[HSE06 fit to orders] manganese(IV) fluoride (I4_1md), transition: Curie: T_C^MFA (HSE06 total-energy mapping) = 16 K, θ_CW (HSE06, fit to magnetic configurations) = 16 K, spin-wave bandwidth (HSE06, total-energy mapping) = 6 meV, HSE06 spin wave stiffness coefficient from exchange constants fitted to spin configurations = 4 meV Å² [measured: MnF4 (amorphous): Curie-Weiss temperature -10 K (90 to 295 K, magnetic susceptibility)]
[r²SCAN+rVV10] Zn2GaSbN4 (Pmn21): average volume per atom = 12.3 Å³/atom
[r2SCAN] NbCu2O3 (P-1): average volume per atom = 13.2 Å³/atom
[PBEsol] Al2CoCr (P4/mmm): average volume per atom = 12.4 Å³/atom
[r²SCAN+U+rVV10] Mn2CoBiO6 (Pmc2_1) (remark: the magnetic order is undecided): magnetization M = 0.00 μB per atom
[optB86b-vdW] As2TeS2 (Cm): average volume per atom = 26.1 Å³/atom
[r²SCAN+rVV10] Bi5Sn3Sc (P4/nmm): average volume per atom = 29.6 Å³/atom
[r2SCAN] Cu2RhTiO6 (Pnnm): site magnetic moment (max.) = 0.53 μ_B, μ_0M = 0.00 T, min(E_non-FM) − E_FM = -31 meV per magnetic atom
[r2SCAN] χ-Co3W, (20-21) surface: work function Φ = 4.91 eV
[r2SCAN] Nb7O8 (Cmmm): D_calc = 6.93 g/cm3, energy relative to competing phases = 9 meV per atom, cohesive energy E_c = 6.85 eV per atom, electronic density of states at the Fermi level N(E_F) = 0.22 per eV per atom
[G0W0 with spin-orbit coupling] Ga2Hg5S8 (I-4m2): calculated band gap = 1.58 eV
[r2SCAN] Ni8Sc5Lu3 (Pm-3m), (110) surface, no spin: surface energy γ = 1.40 J/m²
[r²SCAN+U] PtNi2O4 (P222_1): D_calc = 8.17 g/cm3, energy relative to competing phases = 30 meV per atom
[r2SCAN] PdMnGe2 (P2_1): site magnetic moment (max.) = 3.22 μ_B, μ_0M = 0.00 T, modulus of the electron spin polarization P(E_F) = 0.00 %, min(E_non-FM) − E_FM = -37 meV per magnetic atom
[r²SCAN+rVV10] diphosphorus triselenide (P2_1/c): bulk modulus K = 19 GPa
[r²SCAN+rVV10] LiAl2SbO6 (Pmn21), no spin: calculated smallest valence-to-conduction band separation at the same k-point = 4.37 eV
[r2SCAN] Ru2SrO6 (Pnma): D_calc = 5.78 g/cm3, energy relative to competing phases = 20 meV per atom, cohesive energy E_c = 5.14 eV per atom
[r2SCAN] Al3MnEr2 (R-3m): average volume per atom = 19.5 Å³/atom
[r2SCAN] Mo3V2Ti3C8 (P6_3/mmc): D_calc = 6.66 g/cm3, cohesive energy E_c = 6.89 eV per atom, electronic density of states at the Fermi level N(E_F) = 0.197 per eV per atom
[r²SCAN+rVV10] VRhS4 (P2/c): D_calc = 4.28 g/cm3, energy relative to competing phases = 78 meV per atom, cohesive energy E_c = 4.60 eV per atom
[r2SCAN] 4H-germanium (P6_3/mmc), (20-21) surface: surface energy γ = 1.13 J/m² [measured: Ge (Fd-3m): surface energy 1.06 J/m² ({111} implied)]
[r2SCAN] Ru3Tc (Pmma), (101) surface: work function Φ = 4.44 eV
[r2SCAN] Cu2Ca2Te3 (P-3m1): D_calc = 5.24 g/cm3, energy relative to competing phases = 35 meV per atom, cohesive energy E_c = 3.78 eV per atom, electronic density of states at the Fermi level N(E_F) = 0.01 per eV per atom
[r2SCAN] Be4Rh3Co2 (I4/mmm): bulk modulus K = 207 GPa